Computed values

Task: estimate the PBE result for monoclinic AgNa2LiO2 (space group No. 15).
Answer: mean distance from Ag to its 2 nearest neighbours 2.042 Å and mean distance from Na to its 2 nearest neighbours 2.256 Å

Task: estimate the PBE result for monoclinic In4AuAg3N4I4 (space group No. 5).
Answer: mean distance from Ag to its 2 nearest neighbours 2.186 Å and mean distance from Au to its 2 nearest neighbours 2.100 Å

Task: estimate the PBE result for monoclinic AuAg3As4O12 (space group No. 5).
Answer: mean distance from Ag to its 2 nearest neighbours 2.209 Å and mean distance from Au to its 2 nearest neighbours 2.034 Å